DFT results

When monoclinic Ag<sub>3</sub>Ni<sub>3</sub>TeO<sub>8</sub> (C2/m, monoclinic) is calculated with GGA-PBEsol (remark: doubtful: the average over energy may be far from the value at the Fermi level itself, and can even change the other way), the spin polarization P close to the Fermi level is 78.44 %. We ran r²SCAN on orthorhombic ScZnVO<sub>4</sub> (Imma, orthorhombic) and found that its spin polarization P close to the Fermi level is 100 % and its largest on-site spin moment is 1.622 μB. We ran r²SCAN on the (110) surface of Ti4VPd3 (P4/mmm) (4.1 Å film) and found that its spin polarization P close to the Fermi level is 27.57 % and its largest on-site spin moment is 1.001 μB. When a (010)-cut slab of Cs<sub>4</sub>RuO<sub>4</sub> (thickness: approx. 13 Å, indexing: ordered cell, substitution: S for outermost O) is calculated with GGA-PBEsol (remark: doubtful), the spin polarization P close to the Fermi level is 12.92 %. When the (100) surface of Cu2Ru3O8 (C2/m) (4.7 Å film) is calculated with r²SCAN (remark: doubtful: the cells may be in different spin or electronic states, so their differences needn't come from the stated change), the spin polarization P close to the Fermi level is 53.12 %. When a Co atom occupying a Fe lattice site (Co<sub>Fe</sub>) in tetragonal CaRuFeSi<sub>2</sub> (I-4m2, tetragonal) (1 out of 5) is calculated with GGA-PBEsol, the spin polarization P close to the Fermi level is -25.33 %, the total spin magnetic moment of the cell is 3.281 μB and the largest on-site spin moment is 0.871 μB. When a neutral Se monovacancy (v<sub>Se</sub>) (site 2 of 4) in orthorhombic Mo<sub>3</sub>VSe<sub>8</sub> (Pmm2, orthorhombic) (24 atoms per supercell) is calculated with r²SCAN+rVV10, the spin polarization P close to the Fermi level is -11.34 %, the total spin magnetic moment of the cell is 1.741 μB and the largest on-site spin moment is 1.248 μB. We ran BEEF-vdW on the tetragonal CaMnRuSi<sub>2</sub> (100) surface (I-4m2, tetragonal) (6.0 Å thick layer) (remark: doubtful) and found that its spin polarization P close to the Fermi level is -23.25 %. When a (100)-cut slab of SrAuBi<sub>2</sub> (thickness: approx. 7 Å, indexing: ordered cell, substitution: Eu for outermost Sr) is calculated with HSE, the spin polarization P close to the Fermi level is 8.47 % and the largest on-site spin moment is 7.001 μB. When the (101) surface of MnAu4Ag (P4/mmm) (12.5 Å film) is calculated with r²SCAN (remark: not the ground state; doubtful), the spin polarization P close to the Fermi level is -9.00 %. We ran GGA-PBEsol on a (001)-cut slab of Ti<sub>2</sub>Co (approximately 10 Å thick, {100} in cubic notation, with niobium replacing the outermost titanium) and found that its spin polarization P close to the Fermi level is -19.80 %. We ran GGA-PBEsol on a Zn atom occupying a Ni lattice site (Zn<sub>Ni</sub>) in rhombohedral Ni<sub>3</sub>CuS<sub>8</sub> (R-3, rhombohedral) (1 out of 6) and found that its spin polarization P close to the Fermi level is -0.61 %, its total spin magnetic moment of the cell is 0.181 μB and its largest on-site spin moment is 0.239 μB. We ran r²SCAN on the orthorhombic LaMn<sub>2</sub>SiN (100) surface (Cmcm, orthorhombic) (3.8 Å thick layer) (remark: not the ground state; doubtful) and found that its spin polarization P close to the Fermi level is -14.66 %. We ran r²SCAN on a Hf atom occupying a Ta lattice site (Hf<sub>Ta</sub>) in tetragonal TaVPd<sub>6</sub> (P4/mmm, tetragonal) (1 out of 4) (remark: doubtful: the average over energy may be far from the value at the Fermi level itself, and can even change the other way) and found that its spin polarization P close to the Fermi level is 68.31 %. We ran r²SCAN on a Mn atom occupying a W lattice site (Mn<sub>W</sub>) in rhombohedral RbWCl<sub>6</sub> (R-3m, rhombohedral) (1 out of 4) and found that its spin polarization P close to the Fermi level is 83.84 %, its total spin magnetic moment of the cell is 5 μB and its largest on-site spin moment is 3.009 μB. When the (001) surface of Fe4Al3 (I4/mmm) (9.8 Å film) is calculated with GGA-PBEsol (remark: doubtful), the spin polarization P close to the Fermi level is -26.53 %.